Computed values

Calculations on a cadmium substitutional on copper (Cd<sub>Cu</sub>) in La<sub>8</sub>CoCu<sub>2</sub> (C2/m) (1/6 substitution) with BEEF-vdW yield a density of states within about 0.4 eV of the Fermi level of 1.316 states/eV per atom.